Pt3Ru/Rh(111), 250 °C, 10000 Pa was studied in our DFT code (PBE) (remark: counted from water less hydrogen), where its energy of adsorbed oxygen equals 1.17 eV.
the Os(0001) surface under +2% strain at 25 °C and 10000 Pa was studied in our DFT code (PBE) (remark: counted from water less hydrogen), where its energy of adsorbed oxygen equals -0.21 eV.
Os3Pd on Os(0001) at a strain of −1.5%, a temperature of 25 °C and a pressure of 1 Pa was studied in RPBE (remark: counted from water less hydrogen), where its energy of adsorbed oxygen equals -0.25 eV.
Within VASP (RPBE), the Cu(111) surface under −1.5% strain at 250 °C and 100 Pa (remark: counted from water less hydrogen) is found to have an energy of adsorbed oxygen of 1.11 eV.
Os3Ir on Ru(0001) at 300 °C and 100 Pa was studied in our DFT code (PBE) (remark: counted from water less hydrogen), where its energy of adsorbed oxygen equals -0.15 eV.
Os3Au/Os(0001), 275 °C, 1000 Pa was studied in RPBE (remark: counted from water less hydrogen), where its energy of adsorbed oxygen equals -0.30 eV.
Within our DFT code (PBE), Pt/Ru(0001), 25 °C, 100 Pa (remark: counted from water less hydrogen) is found to have an energy of adsorbed oxygen of 1.87 eV.
Os3Pt/Os(0001), 175 °C, 1000 Pa was studied in VASP (RPBE) (remark: counted from water less hydrogen), where its energy of adsorbed oxygen equals -0.07 eV.
Within our DFT code (PBE), Rh/Ir(111) at 100 °C and 100 Pa (remark: counted from water less hydrogen) is found to have an energy of adsorbed oxygen of 0.70 eV.
Within our DFT code (PBE), Rh3In on Os(0001) at a strain of +2%, a temperature of 110 °C and a pressure of 10000 Pa (remark: counted from water less hydrogen) is found to have an energy of adsorbed oxygen of 0.95 eV.
Within RPBE, Cu/Ru(0001) (ε = −1%, T = 150 °C, p = 100 Pa) (remark: counted from water less hydrogen) is found to have an energy of adsorbed oxygen of 0.78 eV.
Ru3Pt on Ru(0001) at 175 °C and 1000 Pa was studied in our DFT code (PBE) (remark: counted from water less hydrogen), where its energy of adsorbed oxygen equals -0.11 eV.
Within RPBE, the Rh(111) surface under −2% strain at 230 °C and 10000 Pa (remark: counted from water less hydrogen) is found to have an energy of adsorbed oxygen of 0.71 eV.
Rh/Ru(0001), 160 °C, 10000 Pa was studied in our DFT code (PBE) (remark: counted from water less hydrogen), where its energy of adsorbed oxygen equals 0.69 eV.
the Ir(111) surface under +2% strain at 300 °C and 100 Pa was studied in our DFT code (PBE) (remark: counted from water less hydrogen), where its energy of adsorbed oxygen equals 0.95 eV.
Within our DFT code (PBE), Pt/Ir(111), 170 °C, 1000 Pa (remark: counted from water less hydrogen) is found to have an energy of adsorbed oxygen of 1.79 eV.